First-principles data

Ba2SrScO6 (Fm-3m) (at 8 GPa) was studied in r2SCAN+rVV10, where its DOS near EF (about ±0.2 eV) equals 1.330 states/eV per atom. Within DFT (PBEsol), Ca₂NdRuO₆ (Fm3̄m) (remark: doubtful) is found to have a volume of 13 Å3/atom. Sr₂UCu₂S₅ (C2/m) (ε_[001] = +3%, uniaxial) was studied in MVS, where its magnetic moment per atom equals 0.2 μB per atom. Within MACE-MPA-0 (machine-learned potential), Ti₃Co₁₃ (P6̄m2) (pressure: 8 GPa) is found to have a volume of 11 Å3/atom. Within DFT (r2SCAN), MgAu₅Ag₂ (I4/mmm) ((100) plane strained biaxially by +1.5%) is found to have a DOS near EF (about ±0.2 eV) of 0.267 states/eV per atom, a ΔE vs. the undeformed cell of 2.172 meV/atom and a half-trace of the in-plane stress tensor (compression negative) of 1.542 GPa. Within DFT (r2SCAN), RuPd₃Ge₂Si₂ (P4mm) ((001) plane strained biaxially by +0.75%) is found to have a DOS near EF (about ±0.2 eV) of 0.186 states/eV per atom, a spin polarization ratio near the Fermi energy of 15.96 %, a largest single-site spin moment (m_max) of 0.607 Bohr magnetons, a ΔE vs. the undeformed cell of 1.019 meV/atom and a half-trace of the in-plane stress tensor (compression negative) of 1.657 GPa. TiSnO₄ (P2₁2₁2₁) was studied in SevenNet-0 (machine-learned potential), where its volume equals 12 Å3/atom. Within DFT (r2SCAN), Zr6AlCrO2 (Amm2) (at 2 GPa) is found to have an a of 8.795 Å, a lattice parameter b of 3.337 Å, a c of 11.35 Å, a crystallographic density Dx of 6.566 g/cc, an average nearest-neighbour interatomic distance of 2.385 Å and a d_min(Zr–first shell) of 2.268 Å. When Mg2Ga (P-62c) is measured, the formation enthalpy is -35.1 kJ/mol (referred to solid Mg and solid Ga). Mg2Ga (P-62m) was studied in DFT (PBEsol), where its formation energy from the elements equals -0.1 eV per atom. BaRhO₆I (P312) was studied in DFT (PBEsol) (remark: doubtful: two programs disagree under PBEsol), where its formation energy from the elements equals -1.2 eV per atom. Within GFN1-xTB (tight binding), Pb₄HgTe₅ (C2/m) (remark: without LO-TO splitting) is found to have a highest optical phonon frequency at Γ of 156 cm-1. Experiment gives Sc2O3 (Ia-3) a density of 3.86 g/cm³ (calculated theoretical (pore-free) density). Gd2S3-type Sc₂O₃ (Pnma) was studied in hybrid DFT (HSE06), where its crystallographic density Dx equals 4.443 g/cc, its average nearest-neighbour interatomic distance equals 2.087 Å, its a equals 5.590 Å, its lattice parameter b equals 3.044 Å, its c equals 12.12 Å and its minimum pair distance r_min around Sc sites equals 2.044 Å.